DFT results

HSE06 on r2SCAN geometries gives an O atom (bonded to 2 In and 1 Ga; 3.03 Å from the defect) at interstitial H (charge +1; as a hydroxyl; nearest metals In at 2.5 Å, In at 2.7 Å, In at 2.7 Å, Zn at 2.7 Å and Ga at 2.7 Å) in a-InGaZnO₄ (cooling rate 3 K/ps) (remark: such values missed their lab check; a learned potential made the glass) a quadrupole coupling C_Q of ¹⁷O of 5.95 MHz.